Task: estimate the LDA result for cubic HfNiSi [#216].
Answer: volume per atom 15 Å³/atom